| compound | space group | case | theory | mean in-plane tensile surface stress [N/m] |
|---|---|---|---|---|
| Ca13 Rh2 | P-1, No. 2 | (132) face, 3 Ca (out of Ca13 Rh2) termination above Ca10Rh2 (out of Ca13 Rh2) and Ca13 Rh2 | r²SCAN | 0.3 |
| BaLa2FeS5 | I4/mcm | (112) surface, ending in half a plane of Fe2S2 over S | r²SCAN | 0.2 |
| Ba1 Ir1 P1 | P213, No. 198 | (100) face, P termination above Ba | r²SCAN | 0.5 |
| Cu3 In3 Se8 Si1 | P-4, No. 81 | (100) face, half a plane of CuIn2 termination above 2 Se | r2SCAN+rVV10 | 0.3 |